When TiV4W3 (space group P-4m2) is calculated with r2SCAN meta-GGA, the G-modulus is 66 GPa and the elastic modulus (E) is 178 GPa. We ran r2SCAN meta-GGA on TcTe2O6 (space group I4cm) and found that its G-modulus is 36 GPa and its elastic modulus (E) is 88 GPa.